PBE predicts that Ni9Ga (Amm2, #38) has an E_form of -0.08 eV per atom.
r²SCAN gives Na8Fe3S8 (C2, #5) an E_form of -1.08 eV per atom.
r²SCAN+rVV10 gives Li2MnCl4 (Imma, #74) an E_form of -1.93 eV per atom.
r²SCAN+D4 gives (C3N3Cl3)(CCl4)3 (R3m, #160) an E_form of -0.16 eV per atom.
r²SCAN+U gives Ca2FeO4 (I4/mmm, #139) an E_form of -2.53 eV per atom.
r²SCAN gives TaB2 (tantalum diboride) (P-6m2, #187) an E_form of -0.57 eV per atom. Measurements on TaB2 (P6/mmm) find a formation enthalpy of -50 kcal/mol (298 K).
r²SCAN+rVV10 gives CsAg3Tl2P2 (R-3m, #166) an E_form of -0.10 eV per atom.
PBE gives Zr3Pd4Bi4 (P-43m, #215) an E_form of -0.50 eV per atom.
r²SCAN gives Cr2SeS2 (C2/m, #12) an E_form of -0.92 eV per atom.
r²SCAN predicts that VCoP (Pnma, #62) has an E_form of -0.84 eV per atom.
HSE06 predicts that rutile-type BeF2 (P42/mnm) has an E_form of -3.10 eV per atom. In experiments on BeF2 (phase not stated), the formation enthalpy is -1027 kJ/mol (298 K).
HSE06 predicts that NaMoSi2O6 (C2/c, #15) has an E_form of -2.48 eV per atom.
PBE predicts that Rb2TiTe3 (Cmcm) has an E_form of -0.92 eV per atom.
PBE gives Sr4Fe3PtO12 (Im-3m, #229) an E_form of -1.83 eV per atom.
r²SCAN+U predicts that NaMnOF (P3m1, #156) has an E_form of -2.35 eV per atom.
r²SCAN gives Hf2C (Fd-3m) an E_form of -0.77 eV per atom.